Calculated properties

With r2SCAN meta-GGA, we obtain for a neutral Vac_Sb center (next to 1 Al and 3 In) in Al1 In6 P5 Sb2 (R3m, rhombohedral) (42-atom cell, from the pure elements) (remark: doubtful) a formation energy of 1.7 eV.
Calculations on a neutral Cᵢ center in C1 Hf1 N3 Ti3 (Amm2, orthorhombic) (32-atom cell, from the pure elements) with MS0 (remark: doubtful: it includes the strain energy of another functional's geometry) yield a formation energy of 5.4 eV.
Calculations on a neutral P-on-In antisite (site 1 of 4) in InGaP2 (R3m) (48-atom cell, from the pure elements) with HSE06 hybrid DFT (remark: doubtful: it includes the strain energy of another functional's geometry) yield a formation energy of 2.5 eV.
Calculations on a neutral H interstitial in In6GaN7 (R-3) (28-atom cell, from the pure elements) with DFT (PBEsol) yield a formation energy of 0.7 eV.
With DFT-LDA, we obtain for a neutral Irᵢ center in B2 Ba1 Ir1 Rh1 (I4̄m2, tetragonal) (25-atom cell, from the pure elements) (remark: doubtful: it includes the strain energy of another functional's geometry) a formation energy of 0.0 eV.
With DFT (PBEsol), we obtain for a neutral vanadium-on-Cu antisite (2-fold site) in Ba1 Cu3 H2 O10 V2 (C2/m, monoclinic) (36-atom cell, from the pure elements) (remark: not the ground state) a formation energy of -4.4 eV.
Calculations on a neutral Vac_Sn center in Ba3 Sn2 Zn2 (C2/m, monoclinic) (28-atom cell, from the pure elements) with DFT (PBEsol) yield a formation energy of 1.7 eV.
Calculations on a neutral Vac_Zn center (site 1 of 8) in S3 Te5 Zn8 (Pm, monoclinic) (32-atom cell, from the pure elements) with r2SCAN meta-GGA yield a formation energy of 2.5 eV.